Computed values

According to r²SCAN+rVV10, zavaritskite (BiOF) has a density of 9.45 g/cm³, an energy above competing phases of -33 meV/atom and a cohesive energy of 4.11 eV/atom. When it is measured, the density is 9 g/cm³ (zavaritskite, synthetic).
According to r²SCAN, Os2CuSnSb4 (I-42m) has a volume of 28 Å³ per atom.
According to r²SCAN, CaAgCuO4 (C2/c) has a volume of 12 Å³ per atom.
According to r²SCAN+rVV10, ScC2O4Cl3 (C2/m) has a calculated least direct gap of 4.20 eV.
At the r²SCAN+rVV10 level, Mg2PCl (R-3m) shows a calculated least direct gap of 1.65 eV.
According to G0W0 with the Bethe-Salpeter equation (from r²SCAN), KLaMgMoO6 (P21/m) (remark: estimated for the indirect exciton, with the direct one at 3.21 eV) has a calculated optical gap by G0W0 and the Bethe-Salpeter equation of 3.13 eV.
According to DD-RSH-CAM with spin-orbit coupling, PbBrCl (Pnma) has a calculated excess of the least direct gap over the band gap by DD-RSH-CAM of 0.23 eV.
According to PBEsol+DMFT at 600 K with a fixed double counting, Hf3Fe4Ge4 (Immm) (double counting: fixed, kelvin: 600) has a magnetic ions' share of the states at the poorer edge of the gap by DMFT, taken as 0 if there is no gap or a wide band sets it of 0.0 %.
According to r²SCAN, delafossite LaCuO2 has an electronic permittivity by r2SCAN of 4.59.
At the r²SCAN level, CaBe2N2 (I4/mcm) shows a density of 2.73 g/cm³, an energy above competing phases of -92 meV/atom and a cohesive energy of 5.13 eV/atom.
According to r²SCAN, β-Bi2Ti4O11 has a formation energy of -2.8 eV per atom.
At the PBEsol+DMFT at 600 K with no U on the anions level, Na2FeO3 (C2/m) (double counting: following, kelvin: 600) shows a magnetic ions' share of the states at the poorer edge of the gap by DMFT, taken as 0 if there is no gap or a wide band sets it of 44 %.
At the r²SCAN level, ScPt3B (P4mm) shows a density of 14.18 g/cm³, a cohesive energy of 6.35 eV/atom and a states at Fermi level of 0.22 per eV per atom.
According to r²SCAN, Mn2O(AsO4) (C2/c) has a magnetic moment of 0.0 μB per atom.
At the HSE level, La3AcO4Cl4 (Pmm2) shows a volume of 20 Å³ per atom.
At the r²SCAN+U level, Cr2Nb4O13 (C2/m) shows a density of 3.94 g/cm³ and an energy above competing phases of 93 meV/atom.